First-principles data

formula  space group  system  method  mean atomic volume [A^3/atom]
orthorhombic Al4PAs3  Pmm2  (001) in-plane biaxial strain of +0.75%  GGA-PBEsol  22.5